First-principles data

Na6LiSc14As7S14 [R-3]
functional: r²SCAN+rVV10
ΔEf: -1.8 eV atom⁻¹

Li2MgGa [P-43m]
functional: r2SCAN
G-modulus: 28 GPa
tensile modulus: 68 GPa